Calculated properties

HfO<sub>2</sub>-on-SiO<sub>2</sub> dielectric stack on the (110) surface of silicon, O atom (bonded to 1 Si at 1.61 Å and 1 Hf at 1.96 Å with an angle of 133°; 0.8 Å into the amorphous SiO2 from the SiO2/HfO2 interface nearest the channel's lower face) in a stack by HSE06 (remark: one small model of the interface) -> intrinsic-atomic-orbital (IAO) charge of O (ground state) -0.85 e
nitrided SiO<sub>2</sub> layer on (001)-oriented Si, O atom (bonded to 2 Si at 1.63 to 1.65 Å with an angle of 153°; 3.2 Å from the defect's centre; 0.9 Å into the amorphous SiO2 from the interface) at an N dangling bond (backed by two Si) with Se in place of the N (charge 0; 2.1 Å into the amorphous SiO2 from the interface) in a stack by HSE06 (remark: one small model of the interface) -> intrinsic-atomic-orbital (IAO) charge of O (ground state) -0.89 e